DFT results

* YAl₃O₆ (#146), uniaxial strain ε = -2.4% along [0001]: MACE-MPA-0 (machine-learned potential) lowest optical phonon frequency at Γ (imaginary shown as negative) 153.2 1/cm
* BN (#216), uniaxial strain ε = +1.5% along [111]: DFT-LDA lowest optical phonon frequency at Γ (imaginary shown as negative) 1031 1/cm
* CaCu2P2 (I4/mmm), on the lattice of CaPd2P2: DFT (PBEsol) lowest optical phonon frequency at Γ (imaginary shown as negative) -77.03 1/cm
* SnGeO4 (Cmmm), +2% biaxial strain in the (001) plane: CHGNet 0.3.0 (machine-learned potential) lowest optical phonon frequency at Γ (imaginary shown as negative) 110.1 1/cm
* Ba3Zr3In2C2 (P-4m2): MACE-MPA-0 (machine-learned potential) lowest optical phonon frequency at Γ (imaginary shown as negative) -204.5 1/cm
* Pb₂CGe (#115): DFT (PBE) lowest optical phonon frequency at Γ (imaginary shown as negative) 45.47 1/cm
* K₂TaNbO₆ (#123): r2SCAN+SOC lowest optical phonon frequency at Γ (imaginary shown as negative) -192.2 1/cm
* beta-PbO2 (P42/mnm), +0.8% uniaxial strain along [110]: DFT (PBE) (remark: doubtful) lowest optical phonon frequency at Γ (imaginary shown as negative) 37.41 1/cm
* FeB-type TiSi (#62): PET-OMat-S (machine-learned potential) lowest optical phonon frequency at Γ (imaginary shown as negative) 167.9 1/cm
* TaP (#109), -4.5% [100] uniaxial strain, lateral dimensions fixed: PET-OMAD-S (machine-learned potential) lowest optical phonon frequency at Γ (imaginary shown as negative) 141.1 1/cm
* LuScO₃ (#160), uniaxial strain ε = +1.5% along [0001]: PET-OMat-S (machine-learned potential) lowest optical phonon frequency at Γ (imaginary shown as negative) 113.7 1/cm
* TiHfCN (#123): PET-OMAD-S (machine-learned potential) lowest optical phonon frequency at Γ (imaginary shown as negative) 219.8 1/cm
* NbV (#65), (010)-plane biaxial strain: +1.2%: MACE-MPA-0 (machine-learned potential) lowest optical phonon frequency at Γ (imaginary shown as negative) 158.2 1/cm
* Mg2Hg2SeTe3 (Fmm2): PET-OMAD-S (machine-learned potential) lowest optical phonon frequency at Γ (imaginary shown as negative) 14.79 1/cm
* InAlPAs (#156), (0001)-plane biaxial strain: -2.4%: PET-OMAD-S (machine-learned potential) lowest optical phonon frequency at Γ (imaginary shown as negative) 59.72 1/cm
* Cd₄SSeTe₂ (#6), (001)-plane biaxial strain: +1.5%: Stillinger-Weber (force field) lowest optical phonon frequency at Γ (imaginary shown as negative) 56.29 1/cm
* Co3Ni4Cu (P2/m): SevenNet-0 (machine-learned potential) lowest optical phonon frequency at Γ (imaginary shown as negative) 116.9 1/cm
* TaWMoS₆, nanosheet, under an in-plane biaxial strain of +1.2%: PET-OMAD-S (machine-learned potential) lowest optical phonon frequency at Γ (imaginary shown as negative) 89.11 1/cm
* La₂YScO₆ (#156): MACE-MPA-0 (machine-learned potential) lowest optical phonon frequency at Γ (imaginary shown as negative) -51.67 1/cm
* GdIr₃ (#166): PET-OMat-S (machine-learned potential) lowest optical phonon frequency at Γ (imaginary shown as negative) 20.84 1/cm
* spinel CdCr₂S₄: r2SCAN meta-GGA lowest optical phonon frequency at Γ (imaginary shown as negative) 96.25 1/cm
* 1T-TiS₂, (0001)-plane biaxial strain: +1%: rev-vdW-DF2 lowest optical phonon frequency at Γ (imaginary shown as negative) 147.7 1/cm
* As₄P₃Cl₃ (#7): PBE+D3(BJ) lowest optical phonon frequency at Γ (imaginary shown as negative) 22.78 1/cm
* alpha-Ti, uniaxial strain ε = +0.75% along [0001]: DFT (PBEsol) lowest optical phonon frequency at Γ (imaginary shown as negative) 126.7 1/cm